DFT results

Task: estimate the r²SCAN result for Ba₃FeTiN₄ (space group C2/m).
Answer: atomic volume 19.9 Å³ per atom

Task: estimate the r²SCAN result for BiRuTcO₆ (space group P3̄1c).
Answer: shear modulus G 57 GPa and Young's modulus (Y) 152 GPa

Task: estimate the r²SCAN+rVV10 result for Ta7BiP (space group P4/nmm).
Answer: total magnetic moment per atom 0.00 μ_B/atom

Task: estimate the DD-r²SCANH result for MgAl₂O₄ (space group I4̄2m).
Answer: calculated band gap 8.02 eV

Q: What does r²SCAN give for Fe₂NiPt(102) (space group P4/mmm)?
A: The surface energy per unit area is 1.95 J m-2.

Q: What does r²SCAN+rVV10 give for NbSeF₂ (space group P4/mmm)?
A: The atomic volume is 20.6 Å³ per atom.

Q: What does r²SCAN+rVV10 give for Ag₂InSbO₆ (space group P1̄)?
A: The mass per unit volume is 7.02 g/cm3, the E_compound − E_competing phases is 24 meV per atom, the cohesive energy is 4.01 eV atom⁻¹ and the N(EF) is 0.16 per eV per atom.

Task: estimate the r²SCAN result for Sc2Ga3N5 (space group P63/mmc).
Answer: mass per unit volume 5.14 g/cm3, E_compound − E_competing phases 281 meV per atom and cohesive energy 5.03 eV atom⁻¹

Task: estimate the r²SCAN+U result for LiCoBr2F (space group C2/m).
Answer: max. atomic moment 2.56 Bohr magnetons, magnetisation μ0M 0.00 T and energetic preference for ferromagnetism over the lowest-lying alternative ordering -1 meV per magnetic atom

Q: What does r²SCAN give for FeIr₃(110) (space group I4/mmm)?
A: The surface energy per unit area is 2.81 J m-2.

Q: What does G0W0 from r²SCAN give for RbTlI₂Br₂ (space group Pnna) (start: r²SCAN)?
A: The smallest direct quasiparticle gap from G0W0 on top of r2SCAN is 3.85 eV and the Eg,dir − Eg (G0W0 on r2SCAN) is 0.00 eV.

Q: What does r²SCAN+U give for RbFe₅Ti₅F₃₆ (space group P2/m) (remark: the magnetic order is undecided)?
A: The total magnetic moment per atom is 0.11 μ_B/atom.

Q: What does r²SCAN give for Ba₂Sr₂BeO₅ (space group P2₁2₁2₁)?
A: The mass per unit volume is 5.13 g/cm3, the E_compound − E_competing phases is 70 meV per atom and the cohesive energy is 5.41 eV atom⁻¹.

Q: What does r²SCAN+rVV10 give for Y₄AuTe₃(010) (space group Cmmm)?
A: The surface energy per unit area is 0.75 J m-2.

Q: What does r²SCAN+U give for Ni₂TiO₄ (space group Cmmm)?
A: The mass per unit volume is 5.17 g/cm3 and the E_compound − E_competing phases is 99 meV per atom.

Q: What does r²SCAN give for ThIr₃B₂ (space group P6/mmm)?
A: The shear modulus G is 137 GPa and the Young's modulus (Y) is 351 GPa.

Q: What does r²SCAN+U give for NbV₂O₆ (space group P2₁)?
A: The ΔEf is -2.71 eV atom⁻¹.

Q: What does r²SCAN give for TaMoCo4ZnGa (space group P4/mmm)?
A: The ΔEf is -0.17 eV atom⁻¹.

Task: estimate the r²SCAN result for GaNb₃N₆ (space group P2₁/m).
Answer: atomic volume 10.8 Å³ per atom

Task: estimate the r²SCAN result for InGaN₂ (space group Pna2₁).
Answer: mass per unit volume 6.63 g/cm3, E_compound − E_competing phases 16 meV per atom and cohesive energy 4.06 eV atom⁻¹

Task: estimate the r²SCAN+U result for Cu₅O₄ (space group P2/m).
Answer: mass per unit volume 6.45 g/cm3 and E_compound − E_competing phases 43 meV per atom

Task: estimate the r²SCAN result for Ni₉Ge (space group P4/mmm).
Answer: calculated band gap 0.00 eV

Q: What does r²SCAN+U give for Ba₂NiPdO₅ (space group C2/m)?
A: The mass per unit volume is 6.52 g/cm3 and the E_compound − E_competing phases is 67 meV per atom.

Q: What does PBEsol give for Cu2MnAl-type Fe₂CrGa(110)?
A: The surface energy per unit area is 2.35 J m-2.